Calculated properties

SCAN run on HfSnS4 (Pc) (remark: doubtful: it includes the strain energy of another functional's geometry) finished: E_f = -0.93 eV per atom
DFT-LDA run on In2SeS (R3m) finished: atomic volume = 26.4 Å^3/atom